When a sheet of In2SeS (R3m) (3 layers) is calculated with SevenNet-0+D3(BJ) (machine-learned potential), the cleaving energy is 0.31 J m⁻².
When a sheet of W4Se7S (R3m) (1 layer) is calculated with DFT (LDA), the electron effective mass m* is 0.37 mₑ.
When the Mg_Zn^0 defect in tetragonal MgZnO2 (P4/mmm) (under -0.75% of biaxial strain in the (001) plane, 32-atom cell, from the pure elements) is calculated with WC, the formation energy E_f is -2.67 eV.
When the (100) surface of CrTaO4 (Pmn21) (9.1 Å film) is calculated with WC, the electron affinity is 4.61 eV.
We ran PBE+D3(BJ) on a 2D slab of monoclinic ZrSnTe4 (P2/m) (1 layer) and found that its WF is 5.13 eV.
We ran PBE+D3(BJ) on the (11-20) surface of Cd2AsCl (P3m1) (9.0 Å film) (remark: doubtful: it includes the strain energy of another functional's geometry) and found that its E_surf is 0.28 J m⁻².
We ran EAM (force field) on L12 Pd3Au(111) (4.5 Å film) and found that its E_surf is 1.35 J m⁻².
We ran DFT-PBE on the (100) surface of FeYAsS (P4/nmm) (6.7 Å film) and found that its WF is 4.65 eV.
We ran DFT-PBE on the Cl_i^0 defect in orthorhombic lithium chloride (Immm) (under +1.6% of biaxial strain in the (110) plane, 32-atom cell) and found that its M_tot per cell is 1 μ_B and its largest on-site spin moment is 0.431 μ_B.
When the Fe_Pt defect (site 1 of 3) in a sheet of Pt4SSe7 (1 in 8) is calculated with DFT-PBE (remark: doubtful), the electron affinity is 5.08 eV.
We ran DFT-PBE on the Cd_Cu defect (next to 3 Al and 9 Cu) in trigonal Co4Cu3Al7 (P3m1) (16.7% Cd) and found that its unit cell dimension a is 2.762 Å, its unit-cell edge length c is 28.91 Å, its mean distance between the dopant and its 12 nearest neighbours is 2.940 Å and its volume change per atom is 3.283 %.
When the Sn_Si defect in hexagonal chromium disilicide (P6422) (1 in 18) is calculated with SevenNet-0+D3(BJ) (machine-learned potential), the substitutional energy is 2.01 eV.
When a (001)-oriented slab of magnesium oxide (about 10 Å thick) is calculated with DFT-HSE06, the electron affinity is 1.39 eV.
We ran HSE06@PBE on rhombohedral PbSiAsSb (R3m) and found that its theoretical lowest direct band-gap energy E_dir is 1.383 eV.
When MgZnSe2 (P3m1) is calculated with PET-OMAD-S (machine-learned potential), the stiffness matrix element C44 is 14.32 GPa.
We ran DFT-PBE on alpha-germanium telluride(11-20) (R3m) (12.7 Å film) and found that its average nearest-neighbor distance ⟨dNN⟩ is 2.806 Å, its separation of the film's two opposite outermost atomic planes is 10.79 Å and its shortest interatomic distance is 2.784 Å.